Calculated properties

gaseous Mg(NMe2)(OH), name: (dimethylamido)(hydroxo)magnesium by binary-encounter-Bethe (BEB) theory on G0W0 levels//ωB97X-D3(BJ) (remark: not checked against measurements) -> electron ionization (EI) cross-section peak energy 72 eV
α-cristobalite SiO2(101) with a single-silanol surface concentration of 4.9 × 10¹⁴ cm⁻², reaction O-SiH3* + iPrOH → O-SiH2(OiPr)* + H2 (co-reactant's ligand exchange; following O-H* + SiH3(NiPr2) → O-SiH3* + HNiPr2; the grafted Si is bonded to one O of the surface), 1.63 nm² cell by rev-vdW-DF2//r2SCAN+rVV10 (remark: not checked against measurements) -> E(pre-reaction complex) − E(surface) − E(gas-phase reactant) -0.86 eV, overall reaction energy ΔE (isolated reactants → isolated products) -1.39 eV, reaction energy from isolated reactants to adsorbed products (before desorption) -1.45 eV, gaseous product desorption energy 0.06 eV
Si vacancy with added 2 H near the interface of SiO2 on the polar faces of 4H-SiC, 0.7 Å into the 4H-SiC from interface 1, the Si face, (0001), of 4H-SiC against SiO2 by HSE (remark: one site in one model; the defect moves or rebonds away from this site; includes a wider rearrangement of the stack; not checked against measurements) -> passivation reaction energy referenced to H2 molecules, with the Fermi level at midgap of 4H-SiC (negative = exothermic) -2.27 eV
(100)-oriented Si0.5Ge0.5 in the 2×1 dimer reconstruction with one chemisorbed H at every dimer atom, C atom (in C5H11O2; bonded to 3 H and C; one of 3 alike) of reacted tBuCOOH (turned into C5H11O2 (with H from the slab, on Si)), coverage 0.82 per nm² by r2SCAN ΔSCF on r2SCAN+rVV10 geometries (remark: not checked against measurements; one random arrangement of the alloy; other products may be lower) -> core-level C 1s binding-energy shift (relative to C bonded to 3 H and C in gaseous tBuCOOH, a mean over 3 such atoms) -0.88 eV, initial-state part of the C 1s shift (relative to C bonded to 3 H and C in gaseous tBuCOOH, a mean over 3 such atoms) 0.17 eV, final-state (screening) part of the C 1s shift (relative to C bonded to 3 H and C in gaseous tBuCOOH, a mean over 3 such atoms) -1.05 eV
H3PO4-mediated Al–N bond scission in the AlN model cluster AlCl2(H2O)-NH2 in water, 3 further explicit waters, etchant at 1 mol/L, a path on which the metal first binds the new group by B3LYP-D4/C-PCM (remark: this method missed its lab check; the metal has fewer neighbors than in many solids, so may react far more easily than its film; the metal may hold too few waters; ωB97M-V's barriers on metals are below measured ones) -> G(top) − G(bottom) at 25 °C for the two points that set the ωB97M-V barrier 62.0 kJ/mol
polar orthorhombic (Pca21) HfO2 with Eu on 6.25% of the cation sites and compensating vacancies on 1.56% of the O sites, stress-free, one quasi-random Hf30Eu2O63 cell, uniform polarization reversal with oxygen crossing the cation planes, through Pbcm by r²SCAN (remark: the same calculation in r2SCAN+rVV10 missed its lab check; real films switch at far lower fields) -> forward intrinsic coercive field (maximum-slope estimate from the switching path) 19.0 MV/cm, intrinsic coercive field from max. dE/dP along the path, backward switching 18.9 MV/cm
hydroxylated β-Ga2O3(010) surface with 5.8 terminal and 5.8 bridging OH groups per nm², Ga atom (in CH4GaO; bonded to O and C, and to 2 O of the surface) of the adsorbed product of the step O-GaMe2* + H2O → O-GaMe(OH)* + CH4 (earlier: GaMe3 binds at O-H and loses Me as CH4), coverage 0.73 per nm² by HSE06 ΔSCF on r2SCAN+rVV10 geometries (remark: its lab check passed, but had no case like this; the product may have lower forms) -> Ga 2p3/2 CLS relative to the substrate component 0.42 eV
rocksalt MgO, Pb_Mg center, net spin 1 μB at charge +1 and 0 μB at charge 0 by DD-r2SCAN (remark: such barriers missed their lab check, and real ones can be far lower) -> electron capture barrier E_b (classical, CCD, initial charge state q = +1) 1.74 eV, electron capture barrier from Marcus theory (initial charge state +1) 1.89 eV, classical thermal barrier for hole capture from the 1D configuration-coordinate model, starting charge state 0 2.19 eV, Marcus barrier for hole capture in charge state 0 1.66 eV
intermediate in the gas-phase exchange of ligands between TaH(CH3O)4 and BH3 to give TaH2(CH3O)3 and BH2OCH3, singlet, with both the old and the new bonds by PW6B95-D3(BJ)//ωB97X-D3(BJ) (remark: not checked against measurements) -> H_rel (298 K, separated reactants as zero) -137.4 kJ/mol
m-ZrO2, C_O–Ti_Zr complex, charge +1, spin 1/2, on the O site with 3 Zr at a mean 2.09 Å, about C1 symmetry, nucleus: Zr with 6 O at 2.04 to 2.28 Å and 1 C at 2.69 Å, 2.69 Å from the atom with the most spin by HSE (remark: hardly checked against measurements for such a metal; this charge is never the stable one; the isotropic part is numerically unsure by about 3 MHz; the isotropic part lacks core polarization) -> ⁹¹Zr isotropic hyperfine coupling constant -8.22 MHz
(110) face of bare tantalum, ordered monolayer of the alcohol C18H38O (R-OH → RO* + ½ H2, R = octadecyl), 3.72 molecules per nm², 2 per cell by rev-vdW-DF2 (remark: not checked against measurements) -> energy of reaction per attached molecule starting from the unfunctionalised substrate and the gas (negative if downhill) -3.68 eV, area-normalized reaction energy with respect to the uncoated substrate and the vapor (negative values favorable) -13.7 eV/nm², work function Φ of the uncoated substrate 4.99 eV
hydroxylated (0001) slab of wurtzite ZnO (bridging OH: 5.6 nm⁻²), B atom (in B2H6; bonded to 4 H) of reacted B2H6 (rearranged), coverage 0.92 per nm² by r2SCAN on r2SCAN+rVV10 geometries (remark: the slab has an unscreened polarization field; other products may be lower) -> Bader charge on B in the ground state 1.76 e, Bader charge of B with the core hole (hole charge included) -0.01 e, core-hole-induced increase in the adsorbate's Bader electron count (overestimates CT) 0.22
reaction between HCl and Ga(OH)2(NHGaCl2(H2O))(H2O) in water yielding Ga(OH)2(NH2)(H2O) and GaCl3(H2O), undissociated molecules at 1 mol/L in pure water, no explicit solvent by PBE0-D3(BJ)/SMD//B3LYP-D4 (remark: checked against only a few measurements) -> Gibbs free energy change for the reaction at 25 °C -56.4 kJ/mol
wurtzite AlN, Hf_Al–Mg_Al complex, in its lowest form at each charge by HSE (remark: not checked against measurements) -> shift of the defect formation energy on -1.5% hydrostatic volume change, q = -1, Fermi level pinned at the valence band maximum 283 meV, shift of the defect formation energy on +1.5% hydrostatic volume change, q = -1, Fermi level pinned at the valence band maximum -279 meV, formation enthalpy change of the defect in charge state -1 with -2% equibiaxial strain in the (001) plane, Fermi energy at the valence-band edge 819 meV, formation enthalpy change of the defect in charge state -1 with +2% equibiaxial strain in the (001) plane, Fermi energy at the valence-band edge -872 meV, strain-induced shift in formation energy for the lowest-energy defect orientation, uniaxial stress along [100], -1% strain, q = -1, E_F = E_VBM 148 meV, strain-induced shift in formation energy for the lowest-energy defect orientation, uniaxial stress along [100], +1% strain, q = -1, E_F = E_VBM -159 meV
SiH3Cl* → SiH2Cl* + H* on Co/Si-terminated CoSi(100) with 4.3 preadsorbed PF3 per nm², 1.17 nm² cell by RPBE//rev-vdW-DF2 -> reverse reaction barrier with respect to separately adsorbed products 0.10 eV, E_a,app (from the gas-phase reactant) 0.20 eV, transition-state energy relative to that on the clean surface, both referenced to the gas phase 0.59 eV
a-InGaZnO (In:Ga:Zn = 2:1:2), O atom (bonded to 1 Ga and 3 Zn at 1.86 to 2.02 Å), defect-free, quenched sample 6 by HSE06 on r2SCAN geometries (remark: such values missed their lab check; a learned potential made the glass) -> NQCC C_Q for ¹⁷O 1.44 MHz
Ru substituting for Mo at the coincidence interface of tetragonal MoSi2(110) with Ti-terminated TiN(111), substituting on the most open Mo site, one solute atom per 0.71 nm², matched at 4:9 surface cells, rotated by 0.1°, TiN strained by 0.9% and 0.6% by r²SCAN (remark: not checked against measurements; an idealized interface, with no sites tried inside the TiN) -> impurity segregation energy with respect to a substitutional lattice site in bulk MoSi2 (negative if bound) -0.84 eV
HfO2 (monoclinic, (001) orientation) on SiO2 (amorphous), O atom (bonded to 2 Si at 1.70 to 1.71 Å and 1 Hf at 2.43 Å; 1.6 Å from the defect's centre; 0.5 Å into the amorphous SiO2 from the interface) at an O vacancy (charge +2; 0.6 Å into the amorphous SiO2 from the interface) in a stack by r2SCAN ΔSCF on HSE06 geometries (remark: atoms' shifts narrowly missed their lab check; one small model of the interface; atoms move off their sites) -> O 1s BE shift vs. the same atom without the defect 2.72 eV
amorphous In-Ga-Zn oxide (In:Ga:Zn = 2:1:3), Zn atom (bonded to 4 O; 3.75 Å from the defect) at an O vacancy (charge +2; the missing O was bonded to 2 In and 2 Zn; nearest metals In at 2.4 Å, In at 2.4 Å, Zn at 2.6 Å, Zn at 3.4 Å and Zn at 3.5 Å) by r²SCAN (remark: such values missed their lab check; a learned potential made the glass) -> ⁶⁷Zn quadrupolar coupling constant C_Q 21.2 MHz, η_Q 0.80
wurtzite GaN [P63mc], Zn on Ga's site next to a vacancy of Ga, net spin 2 μB at charge 0 and 3 μB at charge -1, in a metastable form at charge 0 by r²SCAN (remark: the same atoms are lower as another defect; may be a broken-symmetry spin state; the spin is unsure; this method missed its lab check) -> acceptor ionization energy (-1/0) 0.44 eV, charge-state transition level (-1/0) under the CBM 1.92 eV
wurtzite InN [P63mc], interstitial Fe, charge +2, 4 unpaired electrons by r2SCAN + T-matrix (remark: not checked against measurements; the defect's scattering is probably a little low; a charged defect's resonance can depend on the cell's size; leaves out scattering by the defect's spin or reorientation) -> ν_res, lowest resonant scattering frequency of phonons, sharp or broad, from phase shifts 4.6 THz
otherwise clean GaAs(110), reaction H* + H* → H2(g) (recombinative desorption) at two bonded surface atoms (Ga-H and Bi-H), 1.35 nm² cell by r2SCAN+rVV10 -> transition-state interatomic distance of the H–H bond made in the reaction 1.23 Å, transition-state interatomic distance of the Ga–H bond broken in the reaction 1.66 Å, transition-state interatomic distance of the Bi–H bond broken in the reaction 2.12 Å, lower bound on the size of the imaginary frequency along the reaction coordinate at the TS 1069 cm⁻¹
conversion of adsorbed Ir(acac)3 into adsorbed Ir(CH3C(O)CC(CH3)O)(acac)2 plus adsorbed H on Ir(211) covered beforehand with 1.1 acac per nm², 1.82 nm² cell, acac: acetylacetonate by r2SCAN+rVV10//rev-vdW-DF2 (remark: the same calculation in rev-vdW-DF2 missed its lab check on clean surfaces' barriers) -> E_TS − E_IS, with the adsorbed reactant as initial state 1.00 eV, transition-state energy relative to that on the clean surface, both referenced to the gas phase 1.16 eV
CH3CH2I* → C2H5* + I* on Mo(110) precovered with 1.8 CH2CHCHCH2/nm², 1.12 nm² cell by harmonic transition-state theory on rev-vdW-DF2 (remark: this method missed its lab check on clean surfaces' barriers; the layer has a lower arrangement that the search missed; any barrier to entering the layer is left out; the saddle is mainly another motion than the bond's breaking; further bonds break past the saddle) -> log10 γ (reaction probability per gas-phase collision with the surface, no blocking by the layer, 300 °C) 0.0